Task: estimate the harmonic transition-state theory on optB88-vdW//rev-vdW-DF2 result for the reaction Ru(PhEt)(chd)* → Ru(PhEt)* + chd* on Ru(10-11) (PhEt: ethylbenzene, chd: 1,3-cyclohexadiene) (remark: the same calculation in rev-vdW-DF2 missed its lab check on barriers; only an estimate, as no saddle converged).
Answer: log10 of the reverse rate coefficient in s⁻¹ per surface site at 300 °C, for unit coverages of the reacting species -32.2 and log10 of the probability of reaction per surface impingement from the gas at 300 °C -6.9